Simulation summary

At the PBEsol on HSE06 geometries level, Ni at a substitutional site in carbon [Fd-3m] (charge 0, spin 1, about C3v symmetry, nucleus: C with 4 C at 1.54 to 1.56 Å, 2.94 Å from the atom with the most spin, mean of 3 alike) shows a ¹³C Fermi contact term a of 3.74 MHz, a dipolar part of the ¹³C hyperfine interaction, (A∥ − A_iso)/2 of -0.47 MHz and an atomic spin population (Voronoi partitioning) of 0.011 electrons.
At the PBEsol on HSE06 geometries level, Cd on Si's site in 4H-SiC [P63mc] (4H polytype, charge +1, spin 3/2, on the hexagonal site of Si, about C3v symmetry, nucleus: C with 4 Si at 1.88 to 1.89 Å, 2.88 Å from the atom with the most spin, mean of 6 alike) shows a ¹³C Fermi contact term a of 2.68 MHz, a dipolar part of the ¹³C hyperfine interaction, (A∥ − A_iso)/2 of 2.14 MHz and an atomic spin population (Voronoi partitioning) of 0.064 electrons.